PBEsol predicts that the band of the Si-O stretch of OH bonded to Si (mixed with the motion of the slab's own bonds; bend of OH bonded to Si; 5 modes per cell) at the reacting site before the step O-H* + HfCl4 → O-HfCl3* + HCl on amorphous SiO$_{2}$ with a surface OH density of 4.1 nm⁻² (1.5 nm² cell) (remark: not checked against measurements; one small patch, and a learned potential made the glass) has an IR band intensity per simulation cell (electric field along the surface normal) of 210 km/mol.
r²SCAN+rVV10 gives the band of the O-H stretch of OH bonded to two Hf (the higher in wavenumber of 2 such; one mode per cell) at the reacting site after the step O-HfCl3* + H2O → O-HfCl2(OH)* + HCl (earlier: HfCl4 binds at O-H and loses Cl as HCl) on amorphous HfO2 with 6.7 OH per nm² (1.2 nm² cell) (remark: not checked against measurements; one small patch, and a learned potential made the glass; the product may have lower forms) an IR band intensity per simulation cell (electric field along the surface normal) of 3.0 km/mol.
PBEsol gives the band of the in-plane vibration of H bonded to three Ru (the lower in wavenumber of 2 such; one mode per cell) at the reacting site before the step Me* + H* → CH4 (earlier: CH4 dissociates at a bond to H) on Ru(0001) with no preadsorbed species (1.0 nm² cell) (remark: not checked against measurements) an IR band intensity per simulation cell (electric field along the surface normal) of 0.3 km/mol.
PBEsol gives the band of the rock of CH3 bonded to C (mixed with the C-C stretch of CH3 bonded to C; the 3rd highest in wavenumber of 3 such; 2 modes per cell) at the reacting site before the step O-SiH2(NHtBu)* + H2O → O-SiH2(OH)* + tBuNH2 (earlier: SiH2(NHtBu)2 binds at O-H and loses NHtBu as tBuNH2) on amorphous InGaZnO4 with 6.9 OH per nm² (1.2 nm² cell) (remark: not checked against measurements; one small patch, and a learned potential made the glass; rough, from few k-points) an in-plane IR intensity per cell (x + y) of 6.8 km/mol.
PBEsol predicts that the band of the rock of SH2 bonded to Zn (mixed with the wag of SH2 bonded to Zn; 3 modes per cell) at the reacting site before the step S-H* + MoO2Cl2 → S-MoO2Cl* + HCl on zinc-blende ZnS(110), with one H2S for each top Zn, a third of them split into SH and H (1.2 nm² cell) (remark: not checked against measurements; rough, from few k-points) has an in-plane IR intensity per cell (x + y) of 35 km/mol.
PBEsol predicts that the band of the rock of CH3 bonded to C (mixed with the rock of CH3 bonded to N; the higher in wavenumber of 2 such; 2 modes per cell) at the reacting site before the step N-Hf(NH2)(NEtMe)2* + NH3 → N-Hf(NH2)2(NEtMe)* + HNEtMe (earlier: Hf(NEtMe)4 binds at N-H and loses NEtMe as HNEtMe, then NH3 replaces the grafted group's NEtMe with NH2, releasing HNEtMe) on β-Si$_{3}$N$_{4}$(0001) surface terminated with 6.0 NH$_{2}$ and 6.0 NH per nm² (1.5 nm² cell) (remark: not checked against measurements; rough, from few k-points) has an in-plane IR intensity per cell (x + y) of 14 km/mol.
rev-vdW-DF2 gives the band of the antisymmetric C-H stretch of CH3 bonded to Si (2 modes per cell) at the reacting site before the step F* + SiMe3* → SiMe3F (earlier: SiMe3F dissociates at its bond to F) on Mo(110) with no preadsorbed species (1.1 nm² cell) (remark: not checked against measurements) an IR band intensity per simulation cell (electric field along the surface normal) of 3.3 km/mol.
r²SCAN+rVV10 gives the band of the Si-H stretch of SiH2 bonded to two Si (4 modes per cell) at the reacting site before the step H* + H* → H2(g) (with both atoms from the first of two neighbouring top atoms that aren't dimerised (SiH-H and SiH-H); each site atom also has an outer H) on H-terminated Si(001)-(2×1) (2.4 nm² cell) (remark: not checked against measurements) an IR band intensity per simulation cell (electric field along the surface normal) of 26 km/mol.
PBEsol predicts that the band of the bend of OH bonded to two Al and Hf (the lower in wavenumber of 2 such; one mode per cell) at the reacting site after the step O-H* + O-Hf(OH)3* → (O)2Hf(OH)2* + H2O (earlier: HfCl4 binds at O-H and loses Cl as HCl, then H2O replaces the grafted group's Cl with OH, releasing HCl (three times)) on hydroxyl-terminated α-Al$_{2}$O$_{3}$(0001) (15.3 μ-OH/nm²) (1.4 nm² cell) (remark: not checked against measurements; the product may have lower forms) has an IR band intensity per simulation cell (electric field along the surface normal) of 60 km/mol.
rev-vdW-DF2 predicts that the band of the symmetric Si-C stretch of CH3 bonded to Si (one mode per cell) at the reacting site after the step SiMe3Cl → SiMe3* + Cl* on clean TiN(100) slab (1.2 nm² cell) (remark: not checked against measurements; the product may have lower forms) has an IR band intensity per simulation cell (electric field along the surface normal) of 0.1 km/mol.
r²SCAN+rVV10 predicts that the band of the symmetric C-H stretch of CH3 bonded to Si (2 modes per cell) at the reacting site after the step SiMe3(NMe2) → SiMe3* + NMe2* on clean MgO(100) slab (1.4 nm² cell) (remark: not checked against measurements; the product may have lower forms) has an IR band intensity per simulation cell (electric field along the surface normal) of 1.3 km/mol.
PBEsol gives the band of the rock of PH2 bonded to Ge (one mode per cell) at the reacting site after the step PH3(g) → PH2* + H* (at the two atoms of one dimer (bare Ge and bare Ge)) on clean (2 × 1) Ge(001) surface (2.6 nm² cell) (remark: not checked against measurements; the product may have lower forms) an IR band intensity per simulation cell (electric field along the surface normal) of 1.4 km/mol.